PbGeI4 in C2/m, sheet, 2 layers / HISS+SOC / ionization energy 6.69 eV
PbSe2Sn (100) in #129, 4.4 Å thick film / PBEsol / ionization energy 4.72 eV
gallium monochloride (GaCl) in #12, sheet, 2L / rVV10 / ionization energy 5.00 eV
GdKS2 (11-20) in #166, 8.1 Å thick film / HISS / ionization energy 5.44 eV